| Formula | Space group | Functional | Remark | Highest phonon wavenumber at q = 0 (without LO–TO splitting) [1/cm] |
|---|---|---|---|---|
| Au2BaO3SeSn | P1, no. 1 | SevenNet-0 (machine-learned potential) | without LO-TO splitting | 539 |